Calculated properties

Pt_6/1T-PtSe2 (monolayer), prior to any reaction with the substrate by DFT-PBEsol (remark: the same calculation in r2SCAN+rVV10 missed its lab check; rests on an intact structure that is metastable against reacting with the surface) → energy of the non-flat (heaped or upright) geometry referenced to the flat-lying geometry -0.40 eV